{"formula": "double perovskite Sr2YSbO6", "xc": "an optimally tuned hybrid with spin-orbit coupling", "theoretical bandgap energy [eV]": 6.7}
{"formula": "monoclinic Mn3OF5", "sg": "C2/m, no. 12", "xc": "r2SCAN+U", "current spin polarization along the optimal direction [%]": 0.0, "max. AM spin splitting [eV]": 0.00, "average altermagnetic (AM) splitting of opposite-spin bands [eV]": 0.000}